Simulation summary

Calculations on the Cᵢ defect in AlTi₂N (P6₃/mmc) (C on the N site with the host atom pushed off it, p(CH₄) = p(H₂) = 1 bar, assuming no compound formation) with RPBE on rescaled r²SCAN geometries (remark: not checked against measurements; the lowest interstitial has a host atom off its site, which may take a high barrier to reach; in the undisturbed crystal it would dissolve less, bind to vacancies more strongly and perhaps move faster) yield a log₁₀ c_eq (dissolved C atoms per host atom, T = 100 °C) of -15.2 and a log₁₀ c_eq (dissolved C atoms per host atom, T = 400 °C) of -6.1.
With r²SCAN+rVV10 on rescaled r²SCAN geometries, we obtain for the Cᵢ defect in osmium (Os) (P6₃/mmc) (p(CH₄) = p(H₂) = 1 bar, assuming no compound formation) (remark: the same calculation in r2SCAN missed its lab check on heats of solution) a log₁₀ c_eq (dissolved C atoms per host atom, T = 100 °C) of -49.5, a log₁₀ c_eq (dissolved C atoms per host atom, T = 400 °C) of -25.2 and a log₁₀ c_eq (dissolved C atoms per host atom, T = 800 °C) of -13.7.